Calculated properties

RPBE predicts that Zr diffusion along the Σ11 symmetric tilt grain boundary of fcc Rh with boundary plane (113) and tilt axis [1-10] (remark: the same calculation in r2SCAN missed its lab check) has a migration barrier of the pair of substitutional Zr and a vacancy on Rh sites (along [1-10]) of 1.47 eV and a migration barrier of the pair of substitutional Zr and a vacancy on Rh sites (along [33-2]) of 2.17 eV.